Simulation summary

Compound	Space group	Functional	Result
TcNaBr₅	C2/c	r2SCAN+rVV10	calculated band gap 1.04 eV
C₈H₂CdCl₂O₄	P2₁/c	r2SCAN+rVV10	shear modulus 8.3 GPa; Young's modulus 21.3 GPa; Poisson ratio 0.28; density 2.67 g/cm³; hydrostatic bulk modulus 14.3 GPa; universal anisotropy index 2.6
AlGa₂PdCa	Imm2	DFT (r2SCAN)	quadrupole coupling size (Pd) 56.1 MHz; highest NQR line (Pd) 14.9 MHz; field gradient Vzz (Al) 1.31 ×10²¹ V/m²; field gradient's asymmetry (Al) 0.62; quadrupole coupling size (Al) 4.66 MHz; highest NQR line (Al) 1.31 MHz
La2RhCu	Amm2	DFT (r2SCAN)	wavelength (dip in reflectance) 410 nm; reflectance (dip in reflectance) 48 %